{"compound": "Ti₂GaN", "space_group": "P6₃/mmc", "method": "PBE0", "bulk modulus K [GPa]": 182, "measured": "bulk modulus 189 GPa (hexagonal, fit to compression data up to about 50 GPa)"}
{"compound": "FeSi-type osmium monosilicide", "space_group": "P2₁3", "system": "at the r2SCAN geometry", "method": "G₀W₀@HSE06", "theoretical bandgap [eV]": 0.91, "measured": "band gap 0.34 eV (cubic)"}
{"compound": "fluorite-type strontium chloride", "method": "BLYP", "heat of formation [eV per atom]": -2.62, "measured": "formation enthalpy -828.4 kJ/mol (298 K)"}
{"compound": "L21 Co₂TiSn", "method": "HSEsol", "net magnetization [Bohr magnetons per atom]": 0.50, "measured": "saturation moment per atom 0.49 μB (full Heusler)"}